Q: What does r2SCAN+rVV10 give for AsBaPd₂ (space group #141)?
A: The interband imaginary permittivity ε″ at 3 eV is 7.5 and the interband imaginary permittivity ε″ at 5 eV is 5.7.